{"compound": "cesium hexaiodostannate(IV) (Cs2SnI6)", "space_group": "Fm-3m, No. 225", "system": "(111) facet, 13.3 Å thick film", "method": "DFT-r2SCAN", "EA [eV]": 5.2}
{"compound": "ferroelectric LN(11-20) slab", "system": "10.3 Å thick film", "measured": "LiNbO3 (R3c): electron affinity = 1.5 eV", "method": "WC", "EA [eV]": 3.8}
{"compound": "cadmium selenide (CdSe)", "system": "(10-10)-oriented film, t ≈ 15 Å, outermost Se atoms replaced with Te", "method": "DFT-PBEsol", "EA [eV]": 4.5}
{"compound": "GeN4Si2(010) slab", "space_group": "P21/m, No. 11", "system": "4.4 Å thick film", "method": "revPBE", "EA [eV]": 4.9}
{"compound": "huanzalaite (magnesium tungsten oxide)", "system": "(001) facet, 10.0 Å thick film", "method": "DFT-PBEsol", "EA [eV]": 4.1}
{"compound": "InN2Sc", "system": "(010)-oriented film, ≈9-Å-thick layer", "method": "LAK", "EA [eV]": 2.4}
{"compound": "monoclinic AlNbO4", "space_group": "C2/m", "system": "(100) surface, 5.8 Å film", "method": "DFT-HSE06", "EA [eV]": 3.5}
{"compound": "hafnium titanate (HfTiO4)", "space_group": "P21212, No. 18", "system": "(010) facet, 7.6 Å thick film", "method": "DFT-PBEsol", "EA [eV]": 3.9}
{"compound": "Bi2CdK2Zn(11-20) slab", "space_group": "P-6m2, No. 187", "system": "4.8 Å thick film", "method": "DFT-PBE", "EA [eV]": 2.5}
{"compound": "α-cadmium(II) sulfate(100) slab", "system": "6.5 Å thick film", "method": "DFT-PBEsol", "EA [eV]": 4.6}
{"compound": "CaCd2P2(11-20) slab", "space_group": "P-3m1, No. 164", "system": "6.5 Å thick film", "method": "DFT-r2SCAN", "EA [eV]": 3.8}
{"compound": "CdI2-type H2O2Zn", "system": "freestanding sheet, 4 monolayers", "method": "r²SCAN+D3(BJ)-ATM", "EA [eV]": 1.0}
{"compound": "α-LiFeO2-type lithium indium oxide(001) slab", "system": "4.8 Å thick film", "method": "PBE+D3(BJ)", "EA [eV]": 4.6}
{"compound": "cubic sodium bismuthide(110) slab", "system": "13.4 Å thick film", "method": "DFT-r2SCAN", "EA [eV]": 3.4}
{"compound": "GeSc2SeTe3(010) slab", "space_group": "Imm2, No. 44", "system": "11.6 Å thick film", "method": "DFT-PBEsol", "EA [eV]": 4.3}
{"compound": "Al2GaN3(010) slab", "space_group": "Imm2, No. 44", "system": "14.1 Å thick film", "method": "HSE06@PBE", "EA [eV]": 3.0}
{"compound": "lithium fluoride (LiF)", "space_group": "Fm-3m, No. 225", "system": "(110) facet, 21.3 Å thick film", "measured": "LiF (Fm-3m): electron affinity = 1 eV (nanostructure, 15 nm nanocrystalline film on Si(001), not epitaxial, (e)", "method": "DFT-r2SCAN", "EA [eV]": 0.6}
{"compound": "wurtzite indium(III) nitride(11-20) slab", "system": "7.1 Å thick film", "measured": "InN (P63mc): electron affinity = 5.7 eV", "method": "PBE+D3(BJ)", "EA [eV]": 4.8}
{"compound": "cesium hexachlorogermanate (Cs2GeCl6)", "system": "(111)-oriented film, t ≈ 11 Å, outermost Cs atoms replaced with Li", "method": "DFT-PBEsol", "EA [eV]": 5.7}
{"compound": "S3Sb4SeTe2", "system": "freestanding sheet", "method": "HSEsol", "remark": "doubtful", "EA [eV]": 4.5}
{"compound": "chromium tantalate (CrTaO4)", "space_group": "I41md, No. 109", "system": "(110) facet, 7.0 Å thick film", "method": "DFT-PBE", "EA [eV]": 5.4}
{"compound": "AsBiSeTe2", "space_group": "R3m, No. 160", "system": "freestanding sheet, 2 monolayers", "method": "PBE+D3(BJ)", "remark": "doubtful", "EA [eV]": 4.6}
{"compound": "indium monosulfide (InS)", "space_group": "P63/mmc, No. 194", "system": "freestanding sheet, 2 monolayers", "method": "PBE0@PBE", "EA [eV]": 4.1}
{"compound": "CsKSiF6", "space_group": "F-43m", "system": "(110) surface, 12.1 Å film", "method": "DFT (LDA)", "EA [eV]": 1.2}
{"compound": "bismuthyl bromide (BiOBr)", "system": "Pb on the Bi site (Pb_Bi) in a sheet, on 1 of 8 sublattice sites", "method": "DFT-PBE", "remark": "doubtful", "EA [eV]": 7.0}
{"compound": "Mg2SnZn3S3Se3", "space_group": "P31m", "system": "(10-10) surface, 6.0 Å film", "method": "HSE06@PBE", "EA [eV]": 3.4}
{"compound": "ScSbSeSTe", "system": "sheet", "method": "DFT-HSE06", "remark": "doubtful", "EA [eV]": 4.5}
{"compound": "GeBi2S2Te2", "system": "sheet", "method": "HSE03", "remark": "doubtful", "EA [eV]": 5.1}
{"compound": "BaSnPCl", "system": "sheet", "method": "DFT-PBEsol", "remark": "doubtful", "EA [eV]": 3.8}
{"compound": "GeO4Ti(100) slab", "space_group": "Pmn21, No. 31", "system": "4.4 Å thick film", "method": "DFT-PBEsol", "EA [eV]": 5.7}
{"compound": "AlN2Sc", "system": "(110)-oriented film, roughly 8 Å in thickness, a {100} face of the cubic parent, outermost scandium substituted with yttrium", "method": "DFT-PBE", "EA [eV]": 1.5}
{"compound": "nickel dibromide (NiBr2)", "space_group": "R-3m, No. 166", "system": "freestanding sheet, 1-layer", "method": "DFT (LDA)", "EA [eV]": 5.5}